bismuth antimonate (space group Cmmm), at 4 GPa by GW (G0W0@PBE) => calculated band gap Eg 1.7 eV
BiSbSeTe2 (space group R3m), -2.4% uniaxial strain along [0001] by HSE06@PBE (remark: doubtful: the step to a band edge, which was taken from another method's bands, may not hold here) => calculated band gap Eg 0.0 eV
As2 Bi1 Sb1 Se3 Te3, freestanding sheet by HSE06@PBE => calculated band gap Eg 1.0 eV
ordered Sn0.1Si0.4Ge0.5 (space group I-4m2), +0.5% uniaxial strain along [110] by GFN1-xTB (tight binding) => calculated band gap Eg 0.2 eV
CdHgSe2 (space group P3m1) by PBE0 => calculated band gap Eg 0.9 eV
N4 Si2 Ti1 (space group I-42d) by DFT (PBEsol) => calculated band gap Eg 2.0 eV
Ga2 La1 Lu1 O6 (space group P4/mmm) by HSE06@PBE => calculated band gap Eg 4.8 eV
C6 Ge1 Si5 (space group P31m), -0.5% biaxial strain in the (10-10) plane by GW (G0W0@PBE) => calculated band gap Eg 3.2 eV